Calculated properties

Within DFT (r2SCAN), a (100) slab of NiYSiN (about 7 Å thick, orientation given in the ordered crystal's axes, with copper in place of the outermost nickel) is found to have a DOS within ~0.2 eV of E_F of 0.346 states/eV per atom, a spin polarization near E_F of -11.58 % and a maximum local spin moment of 0.157 Bohr magnetons.
CrB-type YGe(110) surface (7.9 Å thick film) was studied in DFT (PBEsol), where its DOS within ~0.2 eV of E_F equals 0.830 states/eV per atom.
trigonal VHf₂N₃(101̄0) surface [P3̄m1] (5.4 Å thick film) was studied in DFT (PBEsol) (remark: doubtful), where its DOS within ~0.2 eV of E_F equals 0.394 states/eV per atom.
Within TM, rhombohedral SnHfS₂(112̄0) surface [R3̄m] (13.9 Å thick film) is found to have a DOS within ~0.2 eV of E_F of 0.485 states/eV per atom.